r2SCAN+rVV10 predicts that Rb2NaRhBr6 in P-3m1, no. 164 has a heat of formation of -1.39 eV atom⁻¹.

r2SCAN predicts that CaIrGe in Pnma, no. 62 has a heat of formation of -0.73 eV atom⁻¹.